First-principles data

HSE06 ΔSCF gives a Si atom (bonded to 4 O at 1.61 to 1.67 Å; 3.8 Å from the defect's centre; 0.8 Å into the amorphous SiO2 from the interface) at interstitial O (charge +2; 1.8 Å into the amorphous HfO2 from the interface) in a stack of amorphous HfO2 on amorphous SiO2 (remark: atoms' shifts narrowly missed their lab check; one small model of the interface; includes a wider rearrangement of the stack; atoms move off their sites; the frozen core made Si's shifts 12% too large in test molecules) a XPS binding-energy shift of Si 2p from the same atom's defect-free value of 0.67 eV. PBEsol ΔSCF on HSE06 geometries predicts that a Si atom (bonded to 4 O at 1.61 to 1.64 Å; 6.1 Å from the defect's centre; 1.1 Å into the amorphous SiO2 from the interface) at an O vacancy with added H (charge +3; 0.6 Å into the amorphous InGaZnO4 from the interface) in a stack of a-SiO2-coated a-InGaZnO4 (model structure 2) (remark: atoms' shifts narrowly missed their lab check; one small model of the interface; includes a wider rearrangement of the stack; atoms move off their sites; the passivant doesn't stay bonded at the defect; the frozen core made Si's shifts 12% too large in test molecules) has a core-level shift (CLS) of Si 2p from its mean binding energy inside the pristine (defect-free) amorphous SiO2 of 0.55 eV, an initial-state Si 2p CLS vs. the mean line of the defect-free a-SiO2 interior of 0.79 eV and a Si 2p binding energy shift arising from final-state effects, relative to the average line inside the amorphous SiO2 in the absence of the defect of -0.24 eV. PBEsol ΔSCF on r2SCAN geometries predicts that a Si atom (bonded to 2 O at 1.63 to 1.71 Å, 1 N at 1.76 Å and 1 Si at 2.56 Å; 1.4 Å from the defect's centre; 2.0 Å into the amorphous SiO2 from the electrode's outer plane) at an O vacancy (2.0 Å into the amorphous SiO2 from the electrode's outer plane) in a stack of amorphous SiO2 film with TiN(001) top and bottom electrodes and 1.7 × 10¹⁴ cm⁻² of extra oxygen (remark: atoms' shifts narrowly missed their lab check; one small model of the interface; the frozen core made Si's shifts 12% too large in test molecules) has a XPS binding-energy shift of Si 2p from the same atom's defect-free value of -0.68 eV, an initial-state contribution to the Si 2p core-level shift relative to the same atom without the defect of -0.23 eV and a final-state component of the Si 2p CLS vs. the same atom in the defect-free cell of -0.45 eV. r2SCAN ΔSCF on HSE06 geometries gives a Si atom (bonded to 3 Si at 2.35 to 2.41 Å; 2.1 Å from the defect's centre; 5.1 Å into the Si from the interface) at a Si vacancy (charge -1; spin moment 1 μB; 3.8 Å into the Si from the interface) in a stack of Si3N4/Si(001) interface (remark: atoms' shifts narrowly missed their lab check; one small model of the interface; the mean of any spin-split line; atoms move off their sites; the frozen core made Si's shifts 12% too large in test molecules) a Si 2p binding energy shift with respect to the average in the interior of defect-free silicon of -0.94 eV.